First-principles data

formula & space group & case & functional & remark & principal ¹³C hyperfine value (smallest in size) [MHz] & principal ¹³C hyperfine value (middle in size) [MHz] & principal ¹³C hyperfine value (largest in size) [MHz] & core-polarization part of the isotropic ¹³C hyperfine coupling [MHz] \\
\hline
4H-SiC & P63mc & Mn on Si's site, 4H polytype, charge +1, spin 1, on the hexagonal site of Si, about C3v symmetry, nucleus: C with 4 Si at 1.88 to 1.89 Å, 4.74 Å from the atom with the most spin, mean of 6 alike & HSE06 & may be spin-contaminated & 0.05 & 0.14 & -1.81 & 1.02 \\